Calculated properties

Compound & System & Method & Atomic-sphere magnetic moment of the Cu at t = 13.26 fs [μ_B] & Atomic-sphere magnetic moment of the Cu at t = 26.16 fs [μ_B] & Atomic-sphere magnetic moment of the Cu at t = 42.32 fs [μ_B] & Atomic-sphere magnetic moment of the Cu at t = 57.3 fs [μ_B] & Atomic-sphere magnetic moment of the Cu at t = 78.98 fs [μ_B] & Atomic-sphere magnetic moment of the Cu at t = 102.49 fs [μ_B] \\
\hline
clean Cu(110) surface & recoil ejection of Cu from the surface, kick 25° from the outward normal at a random open azimuth to the Cu atom, which has 7 Cu-Cu bonds to the surface and is outermost, 0.72 nm² cell at 0 K, one trajectory after a recoil of 6.516 eV & r2SCAN molecular dynamics & 0.00 & 0.00 & 0.00 & 0.00 & 0.00 & 0.00 \\